DFT results

thermal-mode ALD Mo on Mo(110) (precursor: MoCl$_5$, co-reactant: B$_2$H$_6$), doses: 10 Pa for 2 s then 100 Pa for 10 s, with 5 s purges by a mean-field microkinetic model on r2SCAN+rVV10//rev-vdW-DF2 (worse than guessing on published processes) (remark: this model missed its lab check; no growth of Mo; that may be false, as this functional puts deposition too far uphill) => net Mo growth per cycle at 100 °C 0.00 atoms/nm², net Mo growth per cycle at 200 °C 0.00 atoms/nm²